oxygen vacancy after F addition in the near-interface region of Al2O3 (amorphous) on In2O3(001) (bixbyite), located in bixbyite-type In2O3 at a distance of 7.3 Å from interface 1 by HSE06 (remark: one site in one model; not checked against measurements) => binding energy (positive if bound) relative to interstitial F 7.2 Å into the bixbyite In2O3 (Fermi level at the VBM of bixbyite In2O3) 3.27 eV